First-principles data

Compound & Symmetry & System & Method & Remark & Result \\
\hline
BN (boron nitride) & No. 216 & Ni replacing B (Ni_{B}), neutral, 3 unpaired electrons, 1e20 defects/cm³, 300 K, relaxation-time approximation & r2SCAN + T-matrix and Boltzmann transport & this method missed its lab check; leaves out scattering by the defect's spin or reorientation & frequency below which phonons contribute 50% of κ_L 11 THz; phonon MFP at 50% thermal conductivity accumulation 99 nm \\
InGaZnO4 (amorphous, bare surface) & - & surface Ga atom (bonded to 4 O, and to Cl of the adsorbate; 2.1 Å below the adsorbate-free surface's top heavy atom) beside intact adsorbed TiCl4, coverage 0.86 per nm² & r2SCAN on r2SCAN+rVV10 geometries & one small patch, and a learned potential made the glass & net Bader charge of the gallium atom in the ground state 1.92 e; q_Bader(Ga) with the core hole (hole charge included) 2.28 e \\
gas-phase reaction SiH2(NEt2)2 + NH3 → SiH2(NH2)(NEt2) + HNEt2 & - & - & transition-state theory on CCSD(T)//PBE0-D3(BJ) & not checked against measurements; the barrier from the reactants' complex may be much higher & log10 k_eff (s⁻¹) per molecule at 100 Pa co-reactant pressure and 200 °C -11.6; log10 k_eff (s⁻¹) per molecule at 100 Pa co-reactant pressure and 300 °C -9.3; log10 k_eff (s⁻¹) per molecule at 100 Pa co-reactant pressure and 400 °C -7.6 \\
Br-atom loss on electron ionization of gaseous InFBr (products: InF⁺ + Br + 2 e⁻) & - & - & B2GP-PLYP-D3(BJ)//ωB97X-D3(BJ) & not checked against measurements & thermodynamic threshold (T = 0 K) 11.27 eV \\
hydrogenated amorphous silicon carbide (SiC:H) with 42% H (modelled as Si40C44H60) & - & reaction Si-CH3 + HF → Si-F + CH4 of one molecule with one Si-CH3 bond, at one 1.88 Å bond picked for a low transition state, with the attacked Si bonded to 2 C and 2 Si, and the leaving C to 3 H and 1 Si at angles of 108°, 109° and 114° to the bond, at the transition state & r2SCAN+rVV10 & the glass is a bond-switching model & net Bader charge of the silicon atom under attack 1.07 e; AIM charge on the departing carbon atom -0.59 e; partial charge (Bader) on the molecule's F -0.78 e; Bader charge q(H) of the transferred atom 0.41 e \\
P-4m2 Si3Ge doped with 1.5×10²¹ cm⁻³ Sn (4.17% of the Si sites) & - & ordered alloy, periodic array of neutral dopants, site beside 2 Si and 2 Ge, at the undoped r2SCAN lattice, site symmetry mm2, no spin-orbit coupling & LAK on r2SCAN geometries & not checked against measurements; another form is close in energy, and other methods may prefer it & folding-corrected conduction band slope dE/dk relative to the undoped band's, at the energy one electron per dopant would fill up to 1; Bloch character of the unfolded conduction band at the filling level for one electron per dopant atom 97 %; site-projected CB weight on Sn (at the filling level for 1 electron/dopant) 3.9 %; percentage contribution of the replaced atom to the undoped conduction band, at the level it would fill to if each dopant gave one electron 3.0 % \\
beta-trisilicon tetranitride & - & missing N atom neighboring O replacing N (V_{N}–O_{N}), charge -1, spin 1/2, on the N site with 3 Si at a mean 1.73 Å and the N site with 3 Si at a mean 1.74 Å, about Cs symmetry, nucleus: N with 3 Si at 1.72 to 1.90 Å, 1.9 Å from the atom with the most spin, mean of 2 alike & DD-PBE0 on HSE06 geometries & - & isotropic part of the nitrogen-14 hyperfine tensor 4.05 MHz; ¹⁴N dipolar HFCC A_dip (A∥ = A_iso + 2A_dip) 1.81 MHz; ¹⁴N quadrupole coupling constant e²qQ/h -2.31 MHz; Voronoi atomic spin population ρ 0.042 electrons \\
[WO2(C6H4O2)(OH)(H2O)]⁻(aq) & - & distorted octahedral, singlet, ligand bound by 2 phenolic O; ligand, in any protonation state: catecholate & B3LYP-D4/C-PCM with no outer waters & - & shortest bond length from W to the ligand's phenolic O 2.000 Å; longest bond length from W to the ligand's phenolic O 2.098 Å; shortest bond length from W to oxo 1.746 Å; longest bond length from W to oxo 1.756 Å; W–O_OH distance 1.938 angstrom; W–O(H2O) bond length 2.502 angstrom \\